Calculated properties

Q: What does DFT-PBE give for NbVC2 in R-3m?
A: The density of states within about 0.4 eV of the Fermi level is 0.453 states/eV per atom.

Q: What does PET-OMAD-S (machine-learned potential) give for the (11-20) surface plane of CdSnSb2 in R3m (7.1 Å thick layer)?
A: The surface energy is 0.38 J/m2.